Calculated properties

* CsK2InBr4 (#139): HSE06 atomic volume 40.8 Å³/atom